Calculated properties

Within r2SCAN+rVV10, the etch step (*Si)SiF3 → *SiF + SiF2(g) (SiF2 leaving; once the site has reacted with 2 F2) on mono-F-terminated Si(100)-(2×1) (one F bonded to each dimer atom) (surface area of 1.18 nm² per cell) is found to have a zero-point-energy contribution to the activation barrier of -0.04 eV and a ZPE correction to ΔE$_r$ to the separated products of -0.09 eV.